1. WN (10-10) surface (space group P63mc, No. 186), 10.1 Å thick layer: DFT (PBE) surface energy 1.0 J/m2
2. Hg2SSe (space group P3m1), (11-20) surface, 8.5 Å film: PET-OMAD-S (machine-learned potential) surface energy 0.2 J/m2
3. MgZn3O4 (space group Amm2), (010) surface, 7.9 Å film: WC (remark: doubtful: it includes the strain energy of another functional's geometry) surface energy 2.9 J/m2
4. VCoSi (space group Pnma), (100) surface, 11.8 Å film: PET-OMat-S (machine-learned potential) surface energy 3.1 J/m2
5. wurtzite AlSb (11-20) surface, 8.7 Å thick layer: WC (remark: doubtful: it includes the strain energy of another functional's geometry) surface energy 0.6 J/m2
6. ordered YSc0.5In0.5N2 (010) surface (space group Cm, No. 8), 5.1 Å thick layer: MACE-MPA-0 (machine-learned potential) surface energy 2.0 J/m2
7. ordered Ga0.4Al0.6 (010) surface (space group C2/m, No. 12), 7.4 Å thick layer: r2SCAN meta-GGA (remark: doubtful: it includes the strain energy of another functional's geometry) surface energy 0.8 J/m2
8. ZnHfO3 (11-20) surface (space group R3c, No. 161), 5.3 Å thick layer: DFT (PBEsol) surface energy 1.4 J/m2
9. NbAs (space group I41md), (100) surface, 3.4 Å film: DFT (PBEsol) surface energy 2.0 J/m2
10. wurtzite GaP (10-10) surface (space group P63mc, No. 186), 13.5 Å thick layer: DFT (PBE) surface energy 0.6 J/m2; vs lab value: GaP (F-43m): surface energy = 0.94 J/m² ((110) face, fracture energy, fracture experiments)
11. hcp Ag (0001) surface (space group P63/mmc, No. 194), 21.1 Å thick layer: DFT (PBE) (remark: doubtful: it includes the strain energy of another functional's geometry) surface energy 0.7 J/m2; vs lab value: Ag (Fm-3m): mean surface energy = 1.13 J/m² (solid-vapor)
12. ZnHgSeTe (space group R3m), (11-20) surface, 4.3 Å film: DFT (PBEsol) surface energy 0.1 J/m2
13. güggenite (MgCu2O3), (100) facet, 8.0 Å thick layer: DFT (PBEsol) surface energy 0.9 J/m2
14. L12 TiZn3 (111) surface, 4.5 Å thick layer: RPBE (remark: doubtful: it includes the strain energy of another functional's geometry) surface energy 1.4 J/m2
15. MnB2 (11-20) surface (space group P6/mmm, No. 191), 6.0 Å thick layer: SevenNet-0 (machine-learned potential) (remark: not the ground state) surface energy 2.1 J/m2
16. Ti2SnGeO8 (space group Immm), (010) surface, 9.8 Å film: r2SCAN meta-GGA surface energy 1.2 J/m2
17. ZrRuN2 (11-20) surface (space group R-3m, No. 166), 9.9 Å thick layer: CHGNet 0.3.0 (machine-learned potential) surface energy 0.4 J/m2
18. theta-Al2O3 (space group C2/m), (100) surface, 5.8 Å film: PBE+D3(BJ) (remark: doubtful: it includes the strain energy of another functional's geometry) surface energy 0.9 J/m2; vs lab value: Al2O3 (phase not stated): mean surface energy = 0.905 J/m² (face)
19. KNi2Se2 (space group I4/mmm), (101) surface, 7.4 Å film: r2SCAN meta-GGA surface energy 0.4 J/m2
20. TiMoC (11-20) surface (space group P3m1, No. 156), 6.0 Å thick layer: r2SCAN+rVV10 (remark: doubtful: it includes the strain energy of another functional's geometry) surface energy 3.5 J/m2
21. TiGeO4 (100) surface (space group Pmn21, No. 31), 7.3 Å thick layer: MACE-MPA-0 (machine-learned potential) surface energy 1.6 J/m2
22. chalcopyrite CuAlS2 (110) surface (space group I-42d, No. 122), 9.4 Å thick layer: r2SCAN meta-GGA (remark: doubtful: it includes the strain energy of another functional's geometry) surface energy 0.6 J/m2
23. wurtzite GaN (space group P63mc), (10-10) surface, 8.4 Å film: PET-OMAD-S (machine-learned potential) surface energy 1.7 J/m2
24. α-cristobalite SiO2 (space group P41212), (001) surface, 8.8 Å film: DFT-LDA surface energy 2.3 J/m2; vs lab value: SiO2 (phase not stated): mean surface energy = 0.287 J/m² (surface free energy in vacuo)